First-principles data

Task: estimate the r2SCAN's bands fitted to HSE06's (with spin-orbit coupling) result for Al₂TeSe₂ (I4₁md).
Answer: band gap of the bands used, in HSE06 with spin-orbit coupling 3.14 eV

Q: What does HSE06+D3 give for hawleyite (cadmium sulfide)?
A: The calculated least direct gap is 2.19 eV, the density is 4.89 g/cm³ and the energy above competing phases is -378 meV/atom.
In experiments on it, the band gap is 2.41 eV (cubic) and the density is 4.82 g/cm³ (cubic).

Q: What does r2SCAN+rVV10 give for SrY₂O₂ (I4/mmm)?
A: The density is 3.58 g/cm³, the energy above competing phases is 79 meV/atom, the cohesive energy is 5.80 eV/atom and the states at Fermi level is 0.39 per eV per atom.

Q: What does r2SCAN+rVV10 give for Ga₅P₃Se₃ (Pmm2)?
A: The lattice thermal conductivity along a at 300 K by the Boltzmann equation in r2SCAN is 17.55 W/(m K), the lattice thermal conductivity along b at 300 K by the Boltzmann equation in r2SCAN is 8.31 W/(m K), the lattice thermal conductivity along c at 300 K by the Boltzmann equation in r2SCAN is 10.01 W/(m K), the free path beyond which half of the heat is carried at 300 K by the Boltzmann equation in r2SCAN is 101.7 nm, the mean lattice thermal conductivity with one isotope of each element at 300 K by the Boltzmann equation in r2SCAN is 12.61 W/(m K) and the share of the heat-carrying phonons' scattering that is by four-phonon collisions at 300 K by the Boltzmann equation in r2SCAN is 14.9 %.